Computed values

We ran r2SCAN on an O vacancy with added N near the interface of amorphous HfO2 on amorphous Al2O3 (0.1 Å into the amorphous Al2O3 from interface 1) (remark: one site in one model; a metastable level in HSE06; the glass itself may hold the carrier; the defect moves or rebonds away from this site; includes a wider rearrangement of the stack; an unsure charge correction; its depth differs with its charge; the same calculation in HSE06 missed its lab check) and found that its E(+4/+3) − EV, with EV of amorphous HfO₂ is 0.61 eV. We ran HSE06 on defect complex of an oxygen vacancy and an added hydrogen atom near the a-HfO₂/a-SiO₂ heterointerface (5.5 angstroms inside the SiO₂ (amorphous) from interface 1) (remark: one site in one model; a metastable level; the passivant doesn't stay bonded at the defect; its depth differs with its charge; this method missed its lab check) and found that its E(0/-1) − EV, with EV of amorphous HfO₂ is 2.93 eV.